InAl2GaBAs5 (space group Cm), +2% biaxial strain in the (001) plane by MACE-MPA-0 (machine-learned potential) → E_strained − E_unstrained 5.300 meV per atom, average in-plane stress (σxx + σyy)/2 (tensile > 0) 1.842 GPa